{"compound": "BaLa₂ZnO₅", "space_group": "I4/mcm", "system": "Va_La", "method": "r²SCAN with HSE06 band edges", "remark": "further charges may be stable", "E_ZPL (electron capture, initial charge -2) [eV]": 3.52, "relaxation energy E_rel (electron capture, initial charge -2) [eV]": 0.93, "average phonon energy for electron capture in charge state -2 [meV]": 52, "S (Huang–Rhys, lower bound) for e⁻ capture at q = -2": 17.8, "configuration-coordinate crossing-point barrier for electron capture by the -2 charge state [eV]": 1.80, "PL peak position for radiative electron capture by the -2 charge state [eV]": 2.59}
{"compound": "GeO2", "space_group": "P42/mnm", "system": "Co migration by the interstitial mechanism, rutile, charge +2, unpaired electrons: 1", "method": "HSE06", "remark": "By the program's test, r2SCAN's top is a crossing of two electronic states, and not a smooth saddle; If the spin changes on the way, to 3 unpaired electrons, the barrier in r2SCAN could be as low as 0.66 eV; If the spin changes on the way, to 3 unpaired electrons, the barrier in HSE06 could be as low as 0.41 eV", "migration barrier along [0 0 1] [eV]": 1.29}
{"compound": "Sr2GaWO6", "space_group": "P21/c", "system": "(100) surface, ending in half a plane of Ga over O", "method": "r²SCAN+U", "average surface stress (fxx + fyy)/2 (positive in tension) [N/m]": 0.1}
{"compound": "FeCo3Ga2", "space_group": "P-3m1", "system": "(10-10) surface, ending in FeCo2Ga over FeCo2Ga", "method": "r2SCAN", "WF [eV]": 4.37}
{"compound": "(102)-oriented Ba₂FeO₃F surface", "space_group": "P4/nmm", "system": "outermost layer half a plane of O, subsurface Fe, half a plane of Ba, O, half a plane of O and F", "method": "r²SCAN+U", "calculated surface gap [eV]": 2.19}
{"compound": "Nb4WMo3", "space_group": "P4/mmm", "system": "(110) surface, ending in Nb4WMo3 over Nb4WMo3", "method": "r2SCAN", "average surface stress (fxx + fyy)/2 (positive in tension) [N/m]": 3.9}
{"compound": "MgCd₂ZnTe₄", "space_group": "I4̄", "system": "Li_Zn", "method": "HSE06", "ε(−1/0) − Ev [eV]": 0.10, "Ec − ε(−1/0) [eV]": 2.04}
{"compound": "BaCuScTe₂Se", "space_group": "Cmcm", "system": "N_Se", "method": "HSE06", "ε(−1/0) − Ev [eV]": 0.01, "Ec − ε(−1/0) [eV]": 1.00}
{"compound": "Cs₃Tb₂DyS₆", "space_group": "C2/m", "system": "Cs_Tb, at the chemical potential limit most favorable to the defect", "method": "r²SCAN+rVV10 with HSE06 band edges", "remark": "further charges may be stable", "defect formation enthalpy with the Fermi energy at midgap [eV]": 2.25}
{"compound": "InSiS₃", "space_group": "C2/m", "method": "r²SCAN+rVV10", "geometric thickness of one layer (without vdW radii) [Å]": 8.55, "basal spacing of the crystal [Å]": 10.34, "distance of closest approach between atoms of different layers [Å]": 3.60}
{"compound": "Fe₂CoGe", "space_group": "F4̄3m", "system": "dilute B_Ge", "method": "r2SCAN", "enthalpy of dissolution per solute atom at saturation [eV]": 1.82, "volume difference relative to the pure host [Å³ per solute atom]": -5.5}
{"compound": "Ge₄Se₉", "space_group": "Pca2₁", "system": "Cl_Se, under growth conditions most conducive to the defect, on the 4a site at (0.15, 0.34, 0.48)", "method": "r²SCAN+rVV10 with HSE06 band edges", "defect formation enthalpy with the Fermi energy at midgap [eV]": 1.28}
{"compound": "Y3Al5O12", "space_group": "Ia-3d", "system": "Hf migration by the interstitial mechanism, garnet, charge +4", "method": "r2SCAN", "remark": "r2SCAN's barrier changed by -0.31 eV from the smaller supercell to the larger, so it may not be converged in the cell's size; In r2SCAN a form with the displaced host atom further from the guest, or the host further rearranged, lies up to 0.2 eV below the lowest compact form", "ΔEm for 3D migration [eV]": 1.98}
{"compound": "Lu0.375Y0.625VO3", "space_group": "Pnma", "system": "random alloy", "method": "r²SCAN+U", "mixing enthalpy ΔH_mix [meV/atom]": 1.3, "regular-solution interaction parameter [eV per shared site]": 0.029, "total spin moment per atom [μB per atom]": 0.40, "mass per unit volume [g/cm3]": 6.55, "deviation from Vegard's law, (V − V_Vegard)/V_Vegard [%]": 0.0}
{"compound": "Ba2Zr6O13", "space_group": "C2/m", "system": "(001) surface, ending in Zr over O and O", "method": "r2SCAN", "surface energy γ [J/m^2]": 1.48}
{"compound": "monoclinic gallia", "system": "Zn_Ga–Sn_Ga", "method": "r2SCAN", "ε(+1/+2) − Ev [eV]": -0.30, "ε(0/+1) − Ev [eV]": 0.01}
{"compound": "(101)-oriented Ga₂GeSe surface", "space_group": "I4̄2d", "system": "outermost layer half a plane of Ga, subsurface Se, from the bulk band edges", "method": "r2SCAN", "ionization potential (IP) [eV]": 4.97}
{"compound": "SrSi₆N₈", "space_group": "Imm2", "system": "neutral Va_Si, 4d position, fractional coordinates 0, 0.37, 0.49, Si-rich chemical potential", "method": "r2SCAN", "E_form [eV]": 8.23}
{"compound": "monoclinic zirconium oxide", "space_group": "P2₁/c", "system": "Nb_Zr–C_O", "method": "PBE0", "pairing energy ((C_O–Nb_Zr)[+3] from C_O[+2] + Nb_Zr[+1], positive if bound) [eV]": 0.54, "pairing energy ((C_O–Nb_Zr)[−1] from C_O[−2] + Nb_Zr[+1], positive if bound) [eV]": 1.38, "pairing energy ((C_O–Nb_Zr)[−2] from C_O[−2] + Nb_Zr[0], positive if bound) [eV]": 0.36}
{"compound": "(201̄)-oriented Cr₂TiS₄ surface", "space_group": "C2/m", "system": "outermost layer S, subsurface Cr", "method": "r2SCAN", "sphere-integrated magnetisation of the outermost chromium atoms [μ_B]": 3.10, "sphere-integrated magnetisation of the outermost titanium atoms [μ_B]": 0.94}
{"compound": "ordered Cd₀.₈Zn₀.₂Se", "space_group": "R3m", "system": "Se_Zn", "method": "r²SCAN+rVV10 with HSE06 band edges", "E_ZPL (electron capture, initial charge +1) [eV]": 1.28, "relaxation energy E_rel (electron capture, initial charge +1) [eV]": 0.53, "average phonon energy for electron capture in charge state +1 [meV]": 18, "S (Huang–Rhys, lower bound) for e⁻ capture at q = +1": 29.8, "configuration-coordinate crossing-point barrier for electron capture by the +1 charge state [eV]": 0.26, "PL peak position for radiative electron capture by the +1 charge state [eV]": 0.75}
{"compound": "sapphire (aluminium oxide)", "system": "Zn_Al–Zn_Al", "method": "HSE06", "pairing energy (Fermi level at the valence band maximum, positive if bound) [eV]": -0.10, "pairing energy (Fermi level in the middle of the gap, positive if bound) [eV]": -0.46, "pairing energy (Fermi level at the conduction band minimum, positive if bound) [eV]": -0.46, "pairing energy (neutral defects, positive if bound) [eV]": 0.24}
{"compound": "(010)-oriented Ba₅SrAu₅ surface", "space_group": "C2/m", "system": "outermost layer Ba₅SrAu₅, subsurface Ba₅SrAu₅", "method": "r2SCAN", "average surface stress (fxx + fyy)/2 (positive in tension) [N/m]": 0.3}
{"compound": "(011̄8)-oriented CdInPSe surface", "space_group": "R3m", "system": "outermost layer CdInPSe, subsurface CdInPSe, from the bulk band edges", "method": "HSE06", "ionization potential (IP) [eV]": 5.85}
{"compound": "Cs₂Ni₃S₄", "space_group": "P6₃/mmc", "system": "Va_Cs", "method": "r²SCAN+rVV10 with HSE06 band edges", "N_unpaired (q = +1)": 0.00, "N_unpaired (q = 0)": 1, "N_unpaired (q = -1)": 0.00}
{"compound": "Sr₂YAlTe₅", "space_group": "Cmc2₁", "system": "Va_Al", "method": "r²SCAN+rVV10 with HSE06 band edges", "ε(+1/+2) − Ev [eV]": 0.12, "Ec − ε(+1/+2) [eV]": 1.64, "ε(−1/+1) − Ev [eV]": 0.52, "Ec − ε(−1/+1) [eV]": 1.24, "ε(−2/−1) − Ev [eV]": 1.13, "Ec − ε(−2/−1) [eV]": 0.64}
{"compound": "Zr6ON", "space_group": "R-3", "system": "(10-11) surface, ending in O over Zr", "method": "r2SCAN", "WF [eV]": 3.39}
{"compound": "ordered Mg₀.₂₅Cd₀.₇₅Te", "space_group": "P4̄3m", "system": "Nd_Cd, at the chemical potential limit most favorable to the defect", "method": "r²SCAN+rVV10 with HSE06 band edges", "E_f(q = +1, EF = E_VBM) [eV]": 0.17, "E_f(q = 0, EF = E_VBM) [eV]": 2.14, "E_f(q = -1, EF = E_VBM) [eV]": 4.50}
{"compound": "Ca₅Ir₃O₁₂", "space_group": "P6̄2m", "system": "isolated Si impurity", "method": "r2SCAN", "remark": "it replaces Ir", "enthalpy of dissolution per solute atom at saturation [eV]": 1.67, "volume difference relative to the pure host [Å³ per solute atom]": -7.7}
{"compound": "Ca2BiVO6", "space_group": "Cmc21", "system": "(010) surface, ending in half a plane of O over VO", "method": "r2SCAN", "average surface stress (fxx + fyy)/2 (positive in tension) [N/m]": 0.5}
{"compound": "elemental silicon-I", "system": "Liᵢ–Ga_Si", "method": "HSE06", "pairing energy (Fermi level at the valence band maximum, positive if bound) [eV]": 0.58, "pairing energy (Fermi level in the middle of the gap, positive if bound) [eV]": 0.58, "pairing energy (Fermi level at the conduction band minimum, positive if bound) [eV]": 0.58, "pairing energy (neutral defects, positive if bound) [eV]": 1.73}
{"compound": "(001)-oriented ordered Ba₀.₅Sr₀.₅O₂ surface", "space_group": "C2/m", "system": "outermost layer O, subsurface Ba, from the bulk band edges", "method": "r2SCAN", "ionization potential (IP) [eV]": 3.15}